Computed values

Task: estimate the DFT (r2SCAN) result for W2NiPt3 in Pmma, no. 51.
Answer: bulk elastic modulus 305 GPa